Simulation summary

Q: What does HSE06 hybrid DFT give for an O_P center (next to 3 Al and 1 In) in ordered In0.25Al0.75P0.5As0.5 in Cm, no. 8 (1/8 substitution)?
A: The calculated max. energy gap near E_F is 0.598 eV, the calculated ε(lowest unoccupied) − ε(highest occupied) is 0.598 eV, the net spin magnetisation per cell is 1 Bohr magnetons and the maximum spin magnetic moment on a single atom is 0.164 Bohr magnetons.

Task: estimate the BEEF-vdW result for a ZnCoIr2(11-20) slab in R3m, no. 160 (slab thickness = 8.1 Å).
Answer: magnetization M 0.6 Bohr magnetons per atom

Q: What does WC give for Cu4TeSeS2 in P1?
A: The DOS near E_F (about ±0.4 eV) is 0.239 states/eV per atom.

Q: What does DFT-LDA give for Al3AgLa3Ge2 in P-62m, no. 189 (remark: doubtful: it includes the strain energy of another functional's geometry)?
A: The formation energy per atom is -0.6 eV/atom.

Q: What does r2SCAN meta-GGA give for a Co_Sc^0 center in NiCo2ScC in P4/mmm, no. 123 (30 atoms per supercell, pure elements as reference) (remark: doubtful: it includes the strain energy of another functional's geometry)?
A: The ΔE_f is 2.1 eV.

Q: What does HSE06 hybrid DFT give for a GaCuPdHf(110) slab in F-43m, no. 216 (slab thickness = 8.8 Å)?
A: The DOS near E_F (about ±0.2 eV) is 0.419 states/eV per atom.

Task: estimate the r2SCAN+D3(BJ)-ATM result for Y6Bi2Sb3Te in C2/m.
Answer: DOS near E_F (about ±0.4 eV) 0.210 states/eV per atom

Q: What does HSE06 hybrid DFT give for a V2Ti2C3(010) slab in C2/m, no. 12 (slab thickness = 6.0 Å)?
A: The calculated E_gap is 0.0 eV.